First-principles data

With r²SCAN, we obtain for NbZrSiGe (Pmmm) (under biaxial strain of +1% in the (100) plane) a lattice constant a of 3.733 Å, a lattice constant b of 3.862 Å, a lattice constant c of 4.902 Å, a density of 6.693 g/cm³, a mean distance to the nearest neighbour of 2.686 Å and a shortest distance from Si to its first shell of neighbours of 2.686 Å.

Calculations on Ga₂CuAuLa (P4/nmm) (under biaxial strain of +0.5% in the (001) plane) with r²SCAN yield a lattice constant a of 4.377 Å, a lattice constant c of 10.20 Å, a density of 9.163 g/cm³, a mean distance to the nearest neighbour of 2.651 Å, a shortest distance from Cu to its first shell of neighbours of 2.409 Å and a longest distance from Cu to its first shell of neighbours of 2.501 Å.